First-principles data

When PdTe<sub>6</sub>O<sub>13</sub>(3-1-21) surface in R-3 is calculated with r2SCAN+rVV10, the E<sub>vac</sub> − E<sub>VBM</sub> is 5.53 eV. When In<sub>3</sub>O<sub>5</sub> in C2/c is calculated with the learned potential PET-MAD, at its own relaxed structure and not DFT's, the equilibrium volume predicted by a machine-learned interatomic potential is 12.31 Å3/atom, the E<sub>f</sub> (MLIP energies, MLIP-relaxed geometries) is -1.618 eV/atom and the MLIP energy above competing phases (MLIP-relaxed structures) is 122 meV/atom. We ran r2SCAN meta-GGA on Fe6ZnAlC2 in R-3m and found that its atomic volume is 11.2 Å3/atom. When TiVGa in P6<sub>3</sub>/mmc is calculated with DFT (PBEsol), the compression modulus is 156 GPa. We ran r2SCAN meta-GGA on ordered Mg<sub>0.25</sub>Zn<sub>0.75</sub>O in I-42m and found that its ρ<sub>calc</sub> is 5.01 g cm⁻³, its energy relative to competing phases is 37 meV/atom and its E<sub>coh</sub> is 4.12 eV/atom. When AgCo2InTe6 in P1 is calculated with r2SCAN+rVV10 (remark: the magnetic order is undecided), the magnetic moment is 0.20 μB per atom. We ran r2SCAN meta-GGA on Y<sub>4</sub>CoSi<sub>2</sub> in Cm and found that its atomic volume is 23.5 Å3/atom. We ran r2SCAN meta-GGA on Rh in Fm-3m and found that its ΔH<sub>f</sub> is 0.00 eV/atom.